First-principles data

Within r2SCAN, Ti<sub>2</sub>TaB<sub>6</sub> (titanium tantalum boride) [R-3m, no. 166] is found to have a mass density of 7.23 g cm⁻³, a ΔE vs. competing phases of -12 meV atom⁻¹, an E<sub>coh</sub> of 7.06 eV atom⁻¹ and an electronic DOS g(E<sub>F</sub>) of 0.22 per eV per atom. Cs2Zn3Sn2S8 [C2] was studied in r2SCAN, where its mass density equals 4.19 g cm⁻³, its ΔE vs. competing phases equals 64 meV atom⁻¹ and its E<sub>coh</sub> equals 3.29 eV atom⁻¹. Within r2SCAN, Ti<sub>2</sub>Pd<sub>5</sub> intermetallic [C2/c, no. 15] is found to have a mass density of 9.85 g cm⁻³, a ΔE vs. competing phases of 92 meV atom⁻¹, an E<sub>coh</sub> of 4.83 eV atom⁻¹ and an electronic DOS g(E<sub>F</sub>) of 0.71 per eV per atom. Within vdW-DF-cx, Ta(SeO<sub>3</sub>)F<sub>3</sub> [R-3, no. 148] is found to have a mass density of 5.06 g cm⁻³ and a ΔE vs. competing phases of 38 meV atom⁻¹.